Calculated properties

Q: What does DFT-r2SCAN give for S at a vacancy trap on the Ta sublattice of Ta₂N in P3̄1m, trigonal (S next to 5 Ta and 1 N, host N displaced off the lattice sites)?
A: The energy quantum of the softest of the three localised sulfur vibrations with the host held fixed is 26 meV, the second-lowest of the three local vibrational mode energies of S (host atoms fixed) is 51 meV and the vibrational quantum hν of S in a rigid host (stiffest of three modes) is 57 meV.